Simulation summary

formula; symmetry; case; functional; remark; result
monoclinic BaP2Pd8; C2/m; neutral Pd vacancy (VPd) (site 3 of 4), 33 atoms per supercell; r2SCAN+SOC; -; average DOS within approximately ±0.4 eV of the Fermi level 0.407 states/eV per atom
tetragonal MgPt2Y; P4/mmm; -; TM; -; calculated VBM–CBM gap 0.0 eV
Heusler GaRu2V; -; neutral vanadium antisite on the Ga site, 32 atoms per supercell; r²SCAN; -; average DOS within approximately ±0.4 eV of the Fermi level 0.529 states/eV per atom
orthorhombic Al7AsP6; Imm2; neutral P vacancy (VP) (site 1 of 3), 28 atoms per supercell; DSH; doubtful; "calculated max. energy gap near E_F 0.640 eV; cell spin magnetic moment 0.000 μB; maximum local spin moment 0.000 μB"
hexagonal Hg3Y; P63/mmc; -; HISS; -; average DOS within approximately ±0.4 eV of the Fermi level 0.405 states/eV per atom
rhombohedral Bi2PbPo4; R-3m; 2D form, thickness of 2 layers; HISS; -; electron affinity (EA) 4.5 eV
monoclinic Cu4MnSn; Cm; -; GGA-PBEsol; -; "a-axis length 8.391 Å; cell parameter along the b axis 4.845 Å; c 4.863 Å"
orthorhombic Ag3Pd13; Amm2; Pd-site Li (LiPd) (site 5 of 7), 1/26 substitution; HSEsol; -; average DOS within approximately ±0.4 eV of the Fermi level 0.909 states/eV per atom